reaction Cu(hfac)(vtms)* → Cu(vtms)* + hfac* on Al-terminated θ-CuAl2(001) precovered with 1.6 hfac per nm², 1.83 nm² cell, hfac: hexafluoroacetylacetonate, vtms: vinyltrimethylsilane, SiC5H12 by RPBE//rev-vdW-DF2 (remark: the layer rearranges into a higher form than its reference, and a lower one may exist; it binds differently on the clean surface) => E<sub>TS</sub>(covered) − E<sub>TS</sub>(clean), both relative to the gas phase 2.47 eV
reaction Rh(cod)(Cp)* → Rh(cyclo[CCH2CH2CHCHCH2CH2CH])(Cp)* + H* on Rh(211) precovered with 7.9 O per nm², 1.78 nm² cell, cod: 1,5-cyclooctadiene by harmonic transition-state theory on optB88-vdW//rev-vdW-DF2 (remark: the same calculation in rev-vdW-DF2 missed its lab check on clean surfaces' barriers; the barrier may be too high, as the path starts above the reactants' lowest state; the layer rearranges into a higher form than its reference, and a lower one may exist; may be too fast, as any rise to the separated fragments isn't counted) => log10 of the reactive sticking coefficient at 300 °C, neglecting site blocking by the layer -3.8
body-centered cubic tantalum metal, diffusion of tantalum-site palladium via tantalum vacancies, path: the lowest for long-range travel by r2SCAN meta-GGA (remark: the same calculation in PBEsol missed its lab check) => lowest principal value of the migration dipole tensor, P<sub>saddle</sub> − ⟨P<sub>ground</sub>⟩ with the ground state averaged over its orientations (positive when it dilates the lattice) 1.3 eV, middle principal value of the elastic dipole difference between the transition state and the orientational average of the ground state, positive for expansion 2.8 eV, largest principal value of the saddle-point elastic dipole tensor relative to the orientationally averaged ground-state dipole tensor (positive for lattice expansion) 2.8 eV
zirconium diboride (P6/mmm, No. 191), palladium diffusion by exchange with a vacancy, Zr sublattice, paired with V_Zr, rich limits at the elemental references or the onset of spontaneous vacancy formation, other compounds not considered by RPBE on r²SCAN geometries (remark: the same calculation in r2SCAN missed its lab check; may not be converged with the cell's size; diffusion in real samples may be far faster) => Zr-rich activation energy for diffusion via equilibrium vacancies 9.11 eV, B-rich activation energy for diffusion via equilibrium vacancies 6.12 eV